Computed values

Q: What does DFT (LDA) give for neutral Hᵢ in Sc₈As₃Te₄S (R3̄m) (32-atom cell)?
A: The average DOS within approximately ±0.4 eV of the Fermi level is 0.458 states/eV per atom.

Task: estimate the AM05 result for La5ScAs2S (Cm).
Answer: average DOS within approximately ±0.4 eV of the Fermi level 1.146 states/eV per atom

Q: What does BLYP give for Au_Zn (8-fold site) in SnZn₃Ca₄ (R3̄m) (1 in 12)?
A: The average DOS within approximately ±0.4 eV of the Fermi level is 0.602 states/eV per atom.

Q: What does rev-vdW-DF2 give for a neutral Cu-on-Si antisite in BaCuSi (P213) (24-atom cell)?
A: The average DOS within approximately ±0.4 eV of the Fermi level is 0.472 states/eV per atom.